PBEsol ΔSCF on r²SCAN+rVV10 geometries run on am-SiO2 with a surface concentration of 4.1 Si-CH3 moieties per nm², surface Si atom (bonded to 2 O and C, and to C of the adsorbate; 1.8 Å below the adsorbate-free surface's top heavy atom) beside reacted GaMe3 (split into C2H6Ga (on O) and CH3 (on Si)), surface coverage 0.69 nm⁻² (remark: its lab check passed, but had no case like this; one small patch, and a learned potential made the glass; other products may be lower) finished: core-level Si 2p3/2 binding energy (from the vacuum level of the adsorbate-free surface, calibrated to one measured line) = 106.67 eV, core-level Si 2p3/2 binding-energy shift (relative to the substrate's own line) = -1.17 eV